InGaZnO₄ (amorphous, bare surface), surface Zn atom (bonded to 3 O, and to C of the adsorbate; 1.7 Å below the adsorbate-free surface's top heavy atom) beside reacted AlMe3 (split into C2H6Al (on O and Zn) and CH3 (on In)), adsorbed at a surface density of 0.86 × 10¹⁴ per cm² by r2SCAN on r2SCAN+rVV10 geometries (remark: one small patch, and a learned potential made the glass; other products may be lower) => Zn Bader charge (ground state) 1.25 e, atoms-in-molecules (AIM) charge on Zn with the core vacancy present and its charge counted 1.82 e